{"formula": "Pt2Al3", "sg": "P-3m1", "case": "free-standing 0.75 nm diameter [10-10] nanowire, 20 atoms per repeat, as Al12Pt8, 300 K, current along the wire", "xc": "PBEsol on rescaled r2SCAN geometries", "remark": "not checked against measurements; partly reconstructed from the ideal cut; a lower structure may have been missed", "ballistic conductance at E − E_F = -0.2 eV [G₀]": 1.86, "ballistic conductance at E − E_F = -0.1 eV [G₀]": 1.91, "ballistic conductance at E − E_F = +0.1 eV [G₀]": 1.61, "ballistic conductance at E − E_F = +0.2 eV [G₀]": 1.64}
{"formula": "AuAl2", "sg": "Fm-3m", "case": "free-standing 0.48 nm diameter [100] nanowire, 6 atoms per repeat, as Al4Au2, 300 K, current along the wire", "xc": "DFT-r2SCAN", "remark": "not checked against measurements; very sensitive to the Fermi level; another spin state competes", "ballistic conductance at E − E_F = -0.2 eV [G₀]": 1.96, "ballistic conductance at E − E_F = -0.1 eV [G₀]": 1.98, "ballistic conductance at E − E_F = +0.1 eV [G₀]": 2.79, "ballistic conductance at E − E_F = +0.2 eV [G₀]": 3.04}